Q: What does PBEsol (partly with r2SCAN force constants) + T-matrix and Boltzmann transport give for Cr on Ge's site in zinc-blende GeSi (F-43m) (ordered model, charge -1, 3 unpaired electrons, no free-carrier scattering, 1e20 defects/cm³) (remark: the same calculation in r2SCAN missed its lab check on dopants that give free carriers; leaves out scattering by the defect's spin or reorientation; rough, as its electronic state depends on the k-points; the real, disordered material conducts heat much less well)?
A: The lattice thermal conductivity at 300 K with a boundary scattering length of 20 nm is 6.89 W/(m K), the lattice thermal conductivity at 300 K with a boundary scattering length of 100 nm is 12.9 W/(m K) and the lattice thermal conductivity at 300 K with a boundary scattering length of 1000 nm is 18.3 W/(m K).

Task: estimate the r2SCAN + T-matrix and Boltzmann transport result for P_{Be} in wurtzite beryllia (defect charge +1, conc. 1E20 cm-3, w/o free-carrier scattering, directional avg.) (remark: this method missed its lab check on dopants that give free carriers).
Answer: κ_L (300 K, defect mass perturbation only) 221 W/(m K)

Task: estimate the r2SCAN + T-matrix and Boltzmann transport result for Re_{C} in 4H-silicon carbide (4H crystal with 1E20 cm-3 defects of charge +3, Re sitting off the k-type C lattice site, carrier-phonon scattering omitted, orientation-averaged) (remark: this method missed its lab check on dopants that give free carriers).
Answer: κ_L (300 K, defect mass perturbation only) 133 W/(m K)

Q: What does HSE06 (partly with r2SCAN force constants) + T-matrix and Boltzmann transport give for Mg_{i} in wurtzite zinc(II) oxide (No. 186) (defect charge +2, conc. 1E20 cm-3, w/o free-carrier scattering, directional avg.) (remark: the same calculation in r2SCAN missed its lab check on dopants that give free carriers; the defect's scattering is probably a little low; rough, as an atom is too loosely held to be harmonic)?
A: The LTC at 300 K with the defect modelled as massless and altering only the interatomic force constants is 29.2 W/(m K).